Relaxed structures from a DFT study of B on C's site next to B on C's site in C (Fd-3m)

They can include metastable forms, forms that only their symmetry keeps from distorting, and reference structures, such as a clean host or a free molecule. Many lattices were held, and may come from another functional. Learned potentials proposed many of the starting structures, and made any amorphous part.

A supercell with the defect (2 B and 214 C atoms, charge -1, net moment 1 μB), relaxed in HSE06:
216
Lattice="0 0 10.6793 0 -10.6793 0 10.6793 0 0" pbc="T T T"
C 4.004 -10.235 0.444
C 7.566 -10.234 0.445
C 5.784 -8.454 0.445
C 2.234 -8.445 0.436
C 0.444 -6.675 0.444
C 4.008 -6.671 0.444
C 7.559 -6.669 0.446
C 2.226 -4.896 0.445
C 5.784 -4.896 0.445
C 9.344 -4.894 0.445
C 0.445 -3.114 0.445
C 4.01 -3.12 0.446
C 7.558 -3.122 0.446
C 5.785 -1.335 0.445
B 0.511 -10.168 0.511
C 9.333 -8.444 0.451
C 9.321 -1.358 0.483
C 2.234 -1.347 0.451
C 3.113 -9.347 1.332
C 6.674 -9.345 1.334
C 1.333 -7.566 1.332
C 4.894 -7.565 1.334
C 8.447 -7.557 1.333
C 3.115 -5.786 1.334
C 6.672 -5.784 1.335
C 10.234 -5.785 1.335
C 1.335 -4.006 1.334
C 4.896 -4.008 1.335
C 8.453 -4.007 1.337
C 3.123 -2.233 1.333
C 6.672 -2.226 1.337
C 10.229 -2.235 1.347
C 8.445 -0.451 1.346
C 4.895 -0.446 1.335
C 10.196 -9.321 1.358
C 1.358 -0.484 1.358
C 2.234 -10.243 2.234
C 5.784 -10.234 2.225
C 9.333 -10.228 2.235
C 4.004 -8.455 2.223
C 7.562 -8.453 2.226
C 0.436 -8.445 2.234
C 2.224 -6.675 2.223
C 5.783 -6.675 2.225
C 9.342 -6.672 2.226
C 0.445 -4.896 2.226
C 4.005 -4.896 2.225
C 7.563 -4.895 2.226
C 2.226 -3.118 2.226
C 5.784 -3.116 2.226
C 9.346 -3.123 2.233
C 0.451 -1.347 2.235
C 4.007 -1.337 2.226
C 7.557 -1.333 2.233
C 1.333 -9.347 3.113
C 4.894 -9.345 3.114
C 8.447 -9.346 3.122
C 3.113 -7.566 3.113
C 6.673 -7.565 3.114
C 10.233 -7.558 3.121
C 1.335 -5.786 3.115
C 4.894 -5.786 3.114
C 8.453 -5.784 3.116
C 3.115 -4.007 3.115
C 6.674 -4.005 3.115
C 10.233 -4.01 3.12
C 1.333 -2.233 3.122
C 4.895 -2.226 3.116
C 8.453 -2.226 3.117
C 3.122 -0.446 3.121
C 6.67 -0.446 3.119
C 10.234 -0.445 3.114
C 0.444 -10.235 4.004
C 4.008 -10.236 4.008
C 7.559 -10.233 4.01
C 2.224 -8.455 4.004
C 5.783 -8.454 4.004
C 9.342 -8.453 4.007
C 0.444 -6.671 4.008
C 4.004 -6.675 4.004
C 7.564 -6.674 4.005
C 2.225 -4.896 4.004
C 5.784 -4.895 4.005
C 9.344 -4.896 4.007
C 0.446 -3.12 4.01
C 4.005 -3.116 4.005
C 7.564 -3.115 4.007
C 2.226 -1.337 4.007
C 5.783 -1.335 4.007
C 9.344 -1.335 4.006
C 3.115 -9.345 4.893
C 6.672 -9.344 4.895
C 10.234 -9.344 4.894
C 1.335 -7.565 4.893
C 4.894 -7.565 4.893
C 8.453 -7.563 4.895
C 3.115 -5.786 4.893
C 6.674 -5.785 4.894
C 10.234 -5.784 4.895
C 1.335 -4.008 4.896
C 4.895 -4.005 4.894
C 8.454 -4.005 4.895
C 3.116 -2.226 4.895
C 6.675 -2.225 4.895
C 10.235 -2.226 4.895
C 1.335 -0.446 4.894
C 4.896 -0.446 4.895
C 8.454 -0.445 4.895
C 2.226 -10.234 5.783
C 5.783 -10.234 5.783
C 9.344 -10.234 5.785
C 0.445 -8.453 5.783
C 4.005 -8.454 5.783
C 7.563 -8.453 5.784
C 2.225 -6.675 5.783
C 5.784 -6.674 5.784
C 9.344 -6.672 5.783
C 0.446 -4.896 5.783
C 4.005 -4.895 5.784
C 7.565 -4.894 5.785
C 2.226 -3.116 5.784
C 5.786 -3.115 5.785
C 9.345 -3.115 5.785
C 0.445 -1.335 5.785
C 4.007 -1.335 5.783
C 7.564 -1.334 5.785
C 1.335 -9.345 6.673
C 4.896 -9.344 6.671
C 8.453 -9.342 6.672
C 3.115 -7.564 6.672
C 6.674 -7.564 6.674
C 10.233 -7.559 6.669
C 1.335 -5.783 6.671
C 4.895 -5.785 6.674
C 8.454 -5.784 6.674
C 3.116 -4.005 6.674
C 6.675 -4.004 6.675
C 10.235 -4.008 6.671
C 1.337 -2.226 6.672
C 4.896 -2.225 6.674
C 8.456 -2.224 6.675
C 3.12 -0.446 6.669
C 6.671 -0.444 6.671
C 10.236 -0.444 6.674
C 0.445 -10.234 7.565
C 4.01 -10.233 7.559
C 7.558 -10.233 7.558
C 2.226 -8.453 7.561
C 5.784 -8.453 7.563
C 9.346 -8.446 7.556
C 0.446 -6.669 7.559
C 4.005 -6.674 7.563
C 7.564 -6.672 7.564
C 2.226 -4.895 7.563
C 5.785 -4.894 7.565
C 9.345 -4.894 7.564
C 0.446 -3.122 7.557
C 4.007 -3.115 7.564
C 7.566 -3.113 7.566
C 2.233 -1.333 7.557
C 5.786 -1.334 7.564
C 9.347 -1.333 7.566
C 3.123 -9.346 8.446
C 10.229 -9.332 8.444
C 1.333 -7.557 8.446
C 10.243 -2.235 8.444
C 1.347 -0.451 8.444
C 8.445 -0.436 8.445
C 6.672 -9.342 8.453
C 4.895 -7.563 8.453
C 8.453 -7.562 8.453
C 3.116 -5.784 8.453
C 6.675 -5.784 8.454
C 10.235 -5.784 8.453
C 1.337 -4.007 8.453
C 4.896 -4.005 8.454
C 8.456 -4.004 8.455
C 3.118 -2.226 8.453
C 6.676 -2.224 8.455
C 4.896 -0.445 8.453
C 2.234 -10.228 9.332
C 5.785 -10.234 9.344
C 9.321 -10.196 9.321
C 4.007 -8.453 9.342
C 0.451 -8.444 9.332
C 7.557 -8.446 9.346
C 2.226 -6.672 9.342
C 5.783 -6.672 9.344
C 9.345 -6.673 9.344
C 0.445 -4.894 9.344
C 4.007 -4.896 9.344
C 7.565 -4.894 9.345
C 2.233 -3.122 9.346
C 5.785 -3.115 9.345
C 9.347 -3.113 9.346
C 0.484 -1.358 9.321
C 4.006 -1.335 9.344
C 7.566 -1.333 9.346
C 1.358 -9.321 10.195
C 4.894 -9.344 10.233
C 8.445 -9.332 10.228
C 3.122 -7.558 10.233
C 6.67 -7.56 10.233
C 10.234 -7.565 10.234
C 1.335 -5.785 10.233
C 4.896 -5.784 10.233
C 8.454 -5.784 10.234
C 3.12 -4.01 10.233
C 6.671 -4.008 10.235
C 10.235 -4.005 10.235
C 1.347 -2.235 10.228
C 4.896 -2.226 10.234
C 8.446 -2.234 10.243
B 10.169 -0.511 10.168
C 3.114 -0.445 10.234
C 6.675 -0.444 10.235
